Calculated properties

With PBEsol, we obtain for a single Mo adatom on Ta(110) with Ti in a quarter of its top layer (remark: the added element's arrangement is assumed) a nearest Ta neighbor distance in the transition-state geometry of the most favorable hop of 2.38 angstrom, an adatom z coordinate at the saddle point of the easiest hop, with the clean surface's topmost atom at z = 0 of 1.78 angstrom, a Bader charge at the saddle point for the most favorable hop of -0.44 e and an abs(μ_spin) on the adatom (Hirshfeld, easiest-hop saddle) of 0.00 μ_B.
With r²SCAN+rVV10, we obtain for a single Ru atom adsorbed on a pseudomorphic Ta bilayer on W(110) (remark: the added element's arrangement is assumed) a nearest Ta neighbor distance in the transition-state geometry of the most favorable hop of 2.37 angstrom, an adatom z coordinate at the saddle point of the easiest hop, with the clean surface's topmost atom at z = 0 of 1.81 angstrom, a Bader charge at the saddle point for the most favorable hop of -0.85 e and an abs(μ_spin) on the adatom (Hirshfeld, easiest-hop saddle) of 0.00 μ_B.
With rev-vdW-DF2, we obtain for a single C adatom on bare θ-TaN(0001), ending in Ta a nearest Ta neighbor distance in the transition-state geometry of the most favorable hop of 1.99 angstrom, an adatom z coordinate at the saddle point of the easiest hop, with the clean surface's topmost atom at z = 0 of 1.25 angstrom, a Bader charge at the saddle point for the most favorable hop of -1.34 e and an abs(μ_spin) on the adatom (Hirshfeld, easiest-hop saddle) of 0.00 μ_B.